rhombohedral InSbSnS [R3m, #160] by DFT-PBEsol => C44 20.03 GPa, polycrystalline Poisson's ratio ν (Hill average) 0.313, polycrystalline longitudinal elastic wave velocity v$_l$ 3.200 km s⁻¹, transverse sound velocity v$_t$ of the polycrystalline aggregate 1.671 km s⁻¹, Debye temperature Θ$_D$ from the average sound velocity 179.6 K
rhombohedral ordered Ga$_{0.2}$Al$_{0.8}$As$_{0.2}$Sb$_{0.8}$ [R3m, #160] by PET-OMat-S (machine-learned potential) => C44 25.30 GPa, polycrystalline Poisson's ratio ν (Hill average) 0.259, theoretical Vickers hardness (H$_v$, empirical model) 4.284 GPa, polycrystalline longitudinal elastic wave velocity v$_l$ 4.540 km s⁻¹, transverse sound velocity v$_t$ of the polycrystalline aggregate 2.588 km s⁻¹, Debye temperature Θ$_D$ from the average sound velocity 278.7 K
Mg2HgZnS4 [I-42m] by MACE-MPA-0 (machine-learned potential) => C44 30.56 GPa, polycrystalline Poisson's ratio ν (Hill average) 0.338, polycrystalline longitudinal elastic wave velocity v$_l$ 4.661 km s⁻¹, transverse sound velocity v$_t$ of the polycrystalline aggregate 2.306 km s⁻¹, Debye temperature Θ$_D$ from the average sound velocity 269.9 K
trigonal MgSc$_2$SnO$_6$ [P-3m1, #164] by MACE-MPA-0 (machine-learned potential) (remark: doubtful: it relaxed to a cell whose proportions differ from the given one's by over 8%) => C44 27.03 GPa, polycrystalline Poisson's ratio ν (Hill average) 0.271, polycrystalline longitudinal elastic wave velocity v$_l$ 4.718 km s⁻¹, transverse sound velocity v$_t$ of the polycrystalline aggregate 2.643 km s⁻¹, Debye temperature Θ$_D$ from the average sound velocity 368.3 K
tetragonal Fe$_2$PdNi$_2$ [P4/mbm, #127] by EAM (force field) => C44 82.54 GPa, polycrystalline Poisson's ratio ν (Hill average) 0.331, polycrystalline longitudinal elastic wave velocity v$_l$ 5.096 km s⁻¹, transverse sound velocity v$_t$ of the polycrystalline aggregate 2.563 km s⁻¹, Debye temperature Θ$_D$ from the average sound velocity 371.0 K
orthorhombic ordered Hf$_{0.5}$Zr$_{0.5}$TaSn [Fmm2, #42] by PET-OMat-S (machine-learned potential) => C44 29.23 GPa, polycrystalline Poisson's ratio ν (Hill average) 0.355, polycrystalline longitudinal elastic wave velocity v$_l$ 4.041 km s⁻¹, transverse sound velocity v$_t$ of the polycrystalline aggregate 1.916 km s⁻¹, Debye temperature Θ$_D$ from the average sound velocity 231.9 K
tetragonal AgHg$_2$InS$_4$ [I-42m, #121] by PET-MAD-S 1.6 (machine-learned potential) => C44 17.59 GPa, polycrystalline Poisson's ratio ν (Hill average) 0.403, polycrystalline longitudinal elastic wave velocity v$_l$ 3.356 km s⁻¹, transverse sound velocity v$_t$ of the polycrystalline aggregate 1.351 km s⁻¹, Debye temperature Θ$_D$ from the average sound velocity 155.1 K
tetragonal PdCoIn$_4$ [P4/mmm, #123] by PET-OMat-S (machine-learned potential) => C44 19.75 GPa, polycrystalline Poisson's ratio ν (Hill average) 0.385, polycrystalline longitudinal elastic wave velocity v$_l$ 3.578 km s⁻¹, transverse sound velocity v$_t$ of the polycrystalline aggregate 1.548 km s⁻¹, Debye temperature Θ$_D$ from the average sound velocity 188.0 K
CoPtNi2 [I4/mmm] by PET-OMat-S (machine-learned potential) => C44 122.0 GPa, polycrystalline Poisson's ratio ν (Hill average) 0.287, polycrystalline longitudinal elastic wave velocity v$_l$ 4.820 km s⁻¹, transverse sound velocity v$_t$ of the polycrystalline aggregate 2.634 km s⁻¹, Debye temperature Θ$_D$ from the average sound velocity 380.5 K
tetragonal Ti$_2$Ni$_2$Ga [P4/mbm, #127] by MACE-MPA-0 (machine-learned potential) => C44 63.94 GPa, polycrystalline Poisson's ratio ν (Hill average) 0.337, polycrystalline longitudinal elastic wave velocity v$_l$ 5.591 km s⁻¹, transverse sound velocity v$_t$ of the polycrystalline aggregate 2.776 km s⁻¹, Debye temperature Θ$_D$ from the average sound velocity 385.8 K
NbWMo3 [I4mm] by PET-OMat-S (machine-learned potential) => C44 84.66 GPa, polycrystalline Poisson's ratio ν (Hill average) 0.316, polycrystalline longitudinal elastic wave velocity v$_l$ 5.727 km s⁻¹, transverse sound velocity v$_t$ of the polycrystalline aggregate 2.971 km s⁻¹, Debye temperature Θ$_D$ from the average sound velocity 390.2 K
Sc5ZrRh4 [P4/mmm] by PET-OMat-S (machine-learned potential) => C44 50.79 GPa, polycrystalline Poisson's ratio ν (Hill average) 0.288, polycrystalline longitudinal elastic wave velocity v$_l$ 5.244 km s⁻¹, transverse sound velocity v$_t$ of the polycrystalline aggregate 2.861 km s⁻¹, Debye temperature Θ$_D$ from the average sound velocity 361.1 K
trigonal Cs$_2$SrMnBr$_6$ [P-3m1, #164] by PET-OMat-S (machine-learned potential) => C44 1.92 GPa, polycrystalline Poisson's ratio ν (Hill average) 0.301, polycrystalline longitudinal elastic wave velocity v$_l$ 1.847 km s⁻¹, transverse sound velocity v$_t$ of the polycrystalline aggregate 0.985 km s⁻¹, Debye temperature Θ$_D$ from the average sound velocity 94.98 K
tetragonal LiSrBi [P4/nmm, #129] by hybrid DFT (HSE06) => C44 24.68 GPa, polycrystalline Poisson's ratio ν (Hill average) 0.208, polycrystalline longitudinal elastic wave velocity v$_l$ 3.293 km s⁻¹, transverse sound velocity v$_t$ of the polycrystalline aggregate 1.998 km s⁻¹, Debye temperature Θ$_D$ from the average sound velocity 213.3 K
tetragonal YNbSn [P4/nmm, #129] by MACE-MPA-0 (machine-learned potential) (remark: doubtful: the cell is unstable against strain in DFT) => C44 47.15 GPa, polycrystalline Poisson's ratio ν (Hill average) 0.300
Sc6AlN7 [I4/mmm] by MACE-MPA-0 (machine-learned potential) => C44 170.4 GPa, polycrystalline Poisson's ratio ν (Hill average) 0.190